Computed values

Task: estimate the DFT (PBEsol) result for layered hexagonal (held flat) AlN with Zn on 8.33% of the cation sites and Zr on 8.33% of the cation sites (clamped to the wurtzite phase's (0001) plane at -2% biaxial strain, one quasi-random Al40Zn4Zr4N48 cell) (remark: not checked against measurements).
Answer: film energy relative to the wurtzite-type film 465.9 meV per formula unit

Q: What does HSE06 on r2SCAN+rVV10 geometries give for layered hexagonal (held flat) ZnO with Cd on 8.33% of the cation sites (clamped to the wurtzite phase's (0001) plane at +3% biaxial strain, one quasi-random Zn44Cd4O48 cell) (remark: not checked against measurements)?
A: The film energy relative to the wurtzite-type film is 145.5 meV per formula unit.

Q: What does r2SCAN meta-GGA give for ZnO:Ca (8.33 cat%), layered hexagonal structure with the layers fixed flat (in-plane cell vectors of the wurtzite phase's (0001) plane scaled by -1% biaxial strain, one special quasi-random Zn44Ca4O48 cell) (remark: not checked against measurements)?
A: The film energy relative to the wurtzite-type film is 265.7 meV per formula unit.

Q: What does HSE06 on r2SCAN+rVV10 geometries give for (Ca, Hf) co-doped layered hexagonal GaN with 16.7% Ca and 16.7% Hf on the cation sites, layers held flat (in-plane cell vectors of the wurtzite phase's (0001) plane scaled by -2% biaxial strain, one special quasi-random Ga32Ca8Hf8N48 cell) (remark: not checked against measurements)?
A: The film energy relative to the wurtzite-type film is 415.4 meV per formula unit.

Q: What does HSE06 on r2SCAN+rVV10 geometries give for GaN:Gd (33.3 cat%), layered hexagonal structure with the layers fixed flat (in-plane cell vectors of the wurtzite phase's (0001) plane scaled by +1% biaxial strain, one special quasi-random Ga32Gd16N48 cell) (remark: not checked against measurements)?
A: The film energy relative to the wurtzite-type film is 320.2 meV per formula unit.

Task: estimate the r2SCAN meta-GGA result for ZnO:Be (25 cat%), layered hexagonal structure with the layers fixed flat (in-plane cell vectors of the wurtzite phase's (0001) plane scaled by +3% biaxial strain, one special quasi-random Zn36Be12O48 cell) (remark: not checked against measurements).
Answer: film energy relative to the wurtzite-type film 152.0 meV per formula unit

Task: estimate the r2SCAN+rVV10 result for (Ca, Ti) co-doped layered hexagonal AlN with 8.33% Ca and 8.33% Ti on the cation sites, layers held flat (in-plane cell vectors of the wurtzite phase's (0001) plane scaled by -1% biaxial strain, one special quasi-random Al40Ca4Ti4N48 cell) (remark: not checked against measurements).
Answer: film energy relative to the wurtzite-type film 442.8 meV per formula unit

Task: estimate the r2SCAN meta-GGA result for (Zn, Zr) co-doped layered hexagonal GaN with 16.7% Zn and 16.7% Zr on the cation sites, layers held flat (in-plane cell vectors of the wurtzite phase's (0001) plane scaled by -2% biaxial strain, one special quasi-random Ga32Zn8Zr8N48 cell) (remark: not checked against measurements).
Answer: film energy relative to the wurtzite-type film 449.2 meV per formula unit

Q: What does r2SCAN meta-GGA give for layered hexagonal (held flat) AlN with O on 6.25% of the anion sites and compensating vacancies on 2.08% of the cation sites (clamped to the wurtzite phase's (0001) plane at -2% biaxial strain, Al47N45O3 cell) (remark: not checked against measurements)?
A: The film energy relative to the wurtzite-type film is 568.3 meV per formula unit.

Q: What does DFT-LDA give for ZnO:Be (8.33 cat%), layered hexagonal structure with the layers fixed flat (in-plane cell vectors of the wurtzite phase's (0001) plane scaled by -2% biaxial strain, one special quasi-random Zn44Be4O48 cell) (remark: not checked against measurements)?
A: The film energy relative to the wurtzite-type film is 341.8 meV per formula unit.